At the MACE-MPA-0 (machine-learned potential) level, Pt$_{4}$Au$_{4}$MgAg$_{7}$ [R3m, rhombohedral] shows a shear modulus (Hill average) of 36.04 GPa, a Young's modulus (Hill average) of 98.71 GPa, a highest zone-centre vibration of the computed cell of 222.5 cm⁻¹, an energy of mixing from PtAuAg2 and PtAuMg2 in the R-3m structure of -26.44 meV/atom, a Poisson's ratio (Hill average) of 0.369 and a longitudinal speed of sound in a polycrystal of 3.492 km/s.

At the PET-OMat-S (machine-learned potential) level, Pd$_{2}$AsTe [P2$_{1}$/c, monoclinic] shows a shear modulus (Hill average) of 24.61 GPa, a Young's modulus (Hill average) of 67.37 GPa, a Poisson's ratio (Hill average) of 0.369, a longitudinal speed of sound in a polycrystal of 3.695 km/s, a transverse speed of sound in a polycrystal of 1.686 km/s and an elastic Debye temperature of 208.7 K.

At the SevenNet-l3i5 (machine-learned potential) level, BaSr$_{5}$O$_{6}$ [C2/m, monoclinic] shows a shear modulus (Hill average) of 49.99 GPa, a Young's modulus (Hill average) of 124.3 GPa, a Poisson's ratio (Hill average) of 0.243, a longitudinal speed of sound in a polycrystal of 5.401 km/s, a transverse speed of sound in a polycrystal of 3.147 km/s and an elastic Debye temperature of 393.6 K.

At the PET-MAD-S 1.6 (machine-learned potential) level, Y$_{5}$AgSe$_{4}$ [C2/m, monoclinic] shows a shear modulus (Hill average) of 29.66 GPa, a Young's modulus (Hill average) of 78.34 GPa, a Poisson's ratio (Hill average) of 0.321, a longitudinal speed of sound in a polycrystal of 4.380 km/s, a transverse speed of sound in a polycrystal of 2.251 km/s and an elastic Debye temperature of 258.0 K.

According to DFT-PBEsol, Ge$_{5}$C$_{3}$ [I-42m, tetragonal] has a shear modulus (Hill average) of 105.7 GPa, a Young's modulus (Hill average) of 253.7 GPa, an elastic constant C11 of 245.9 GPa, an elastic constant C12 of 87.10 GPa, an elastic constant C13 of 91.64 GPa and an elastic constant C33 of 236.9 GPa.

According to r²SCAN+rVV10, CoSeCl [C2/m, monoclinic] has a shear modulus (Hill average) of 22.87 GPa, a Young's modulus (Hill average) of 57.61 GPa and a Poisson's ratio (Hill average) of 0.260.

According to PET-MAD-S 1.6 (machine-learned potential), Ta$_{3}$AlC [Cmcm, orthorhombic] has a shear modulus (Hill average) of 97.79 GPa, a Young's modulus (Hill average) of 250.4 GPa and a Poisson's ratio (Hill average) of 0.281.

At the SevenNet-l3i5 (machine-learned potential) level, Pd$_{4}$Pt$_{4}$Sn [I4/mmm, tetragonal] shows a shear modulus (Hill average) of 44.27 GPa, a Young's modulus (Hill average) of 123.0 GPa, an elastic constant C11 of 285.8 GPa, an elastic constant C12 of 121.9 GPa, an elastic constant C13 of 162.1 GPa and an elastic constant C33 of 213.4 GPa.